Computed values

compound & case & functional & remark & C_Q(⁶⁷Zn) [MHz] & EFG asymmetry parameter η \\
\hline
a-Ga-Zn-O (cation ratio Ga:Zn = 1:2) & Zn atom (bonded to 4 O; 2.21 Å from the defect) at interstitial H (charge -1; as a hydroxyl; nearest metals Zn at 2.2 Å, Zn at 2.4 Å, Zn at 2.4 Å, Zn at 2.5 Å and Zn at 2.6 Å) & r2SCAN & such values missed their lab check; a learned potential made the glass; metals trap two of the electrons, and in HSE06 such forms are almost never as stable as charge +1; includes a lasting rearrangement of the glass & 32.2 & 0.32 \\
amorphous Ga-Zn oxide (Ga:Zn = 1:1) & Zn atom (neighbours O at 1.91, 1.92, 1.99 and 2.13 Å; nearest metal Zn at 2.77 Å; 3.87 Å from the defect) at an O vacancy (charge +2; the missing O was bonded to 3 Ga; nearest metals Ga at 1.8 Å, Ga at 2.2 Å, Ga at 2.5 Å, Zn at 2.9 Å and Zn at 3.8 Å) & r2SCAN & such values missed their lab check; a learned potential made the glass; includes a lasting rearrangement of the glass & 22.4 & 0.56 \\